Computed values

orthorhombic zirconium nickel nitride (Zr<sub>4</sub>NiN<sub>2</sub>) (space group Cmcm, #63)
functional: r²SCAN
absolute value of eQV_zz/h at the nitrogen nucleus: 0.135 MHz
highest NQR transition frequency for N: 0.106 MHz

La5SeS4 (space group Immm)
functional: r2SCAN+rVV10
imaginary part of the interband dielectric function at 3 eV: 2.1
imaginary part of the interband dielectric function at 5 eV: 4.3

V6MoRu (space group Amm2)
functional: r²SCAN
nearest-neighbour bond length d(V–Ru): 2.52 angstrom
nearest-neighbour bond length d(V–Mo): 2.53 angstrom
shortest V–V bond length: 2.53 angstrom

rhombohedral intermetallic Sc<sub>4</sub>Rh<sub>2</sub>Zn (space group R-3m, #166)
functional: r²SCAN
ρλ product along the least favorable axis: 14.9 ×10⁻¹⁶ Ω m²

orthorhombic lanthanum zinc germanide (La<sub>4</sub>ZnGe<sub>3</sub>) (space group Pmm2, #25)
functional: r²SCAN
mean atomic volume: 27 Å3/atom

tetragonal intermetallic RhIr<sub>8</sub> (space group I4/mmm, #139)
functional: r²SCAN
DOS at E<sub>F</sub>: 0.85 per eV per atom

Ni2Pt6Ga (space group P42/mnm)
functional: r²SCAN
number of 3d electrons per nickel atom in filled states: 8.7
E<sub>F</sub>-referenced center of mass of the occupied Ni 3d partial DOS: -1.94 eV
number of 5d electrons per platinum atom in filled states: 9.0
E<sub>F</sub>-referenced center of mass of the occupied Pt 5d partial DOS: -3.50 eV
number of 4s electrons per gallium atom in filled states: 1.1
E<sub>F</sub>-referenced center of mass of the occupied Ga 4s partial DOS: -8.09 eV

tetragonal magnesium ruthenium germanide (MgRuGe) (space group I4mm, #107)
functional: HSE
theoretical band-gap energy: 0.0 eV